crystal  symmetry  method  net magnetization [μB/atom]
Ti$_{4}$CN$_{3}$  No. 166  r2SCAN  0.00
SrRhPb$_{3}$  No. 107  PBEsol  0.00
BiOF  No. 57  r2SCAN  0.00
CaPdN  No. 123  r2SCAN+rVV10  0.00
K$_{4}$PN$_{3}$  No. 146  r2SCAN+rVV10  0.00
PbSe$_{2}$  No. 140  r2SCAN+rVV10  0.00
Zr4PdAl  I422  r2SCAN+rVV10  0.00
LuNiCd4  Cmcm  r2SCAN  0.00
Ba$_{2}$IrB  No. 64  r2SCAN  0.00
Y2ZnN2S  R-3m  PBEsol  0.00
C$_{2}$H  No. 164  LDA  0.00
AgHgAuS2  C2/c  r2SCAN  0.00
PbSn$_{2}$S$_{3}$  No. 139  r2SCAN+rVV10  0.00
LiSrNi$_{2}$N$_{2}$  No. 38  r2SCAN+rVV10  0.00
HfSnS3  Pnma  r2SCAN  0.00
Ba2La2ZnW2O12  R-3  r2SCAN  0.00